r2SCAN predicts that FeCo2O4 (space group Imma) has a computed band gap of 0.14 eV.

HSE06 predicts that BaGa2Se4 (space group Cccm) has a computed band gap of 2.86 eV.